PBEsol predicts that In3PAsSb (P3m1) (remark: without LO-TO splitting) has a highest optical phonon frequency at Γ of 305 cm⁻¹.
r2SCAN gives magnesium cadmium zinc oxide (Mg2CdZnO4) (Cm) (remark: without LO-TO splitting) a highest optical phonon frequency at Γ of 571 cm⁻¹.